Simulation summary

We ran r²SCAN on Nb2FeB2 [P4/mbm] and found that its energy by which the lowest altermagnetic ordering is favored over its best non-AM competitor is 20.8 meV per magnetic atom, its average altermagnetic spin splitting is 0.041 eV, its maximum altermagnetic splitting ΔE_max is 0.34 eV and its transport spin polarization for the optimal current direction is 0.00 %. We ran r2SCAN+U+rVV10 on tetragonal CaCo2O4 [I41/a] and found that its energy by which the lowest altermagnetic ordering is favored over its best non-AM competitor is 7.8 meV per magnetic atom, its average altermagnetic spin splitting is 0.068 eV and its maximum altermagnetic splitting ΔE_max is 0.26 eV.